First-principles data

Rb2CeNdSe4 (No. 10) by r2SCAN+rVV10 -> mean atomic volume 32.5 Å3/atom
RbLa(NH2)4 (C2/c) by r²SCAN -> mean atomic volume 12.8 Å3/atom
Mg2Cu3Zn (No. 166) by r²SCAN -> mean atomic volume 14.4 Å3/atom
MgMn2Rh3 (No. 123) by r²SCAN -> mean atomic volume 14.1 Å3/atom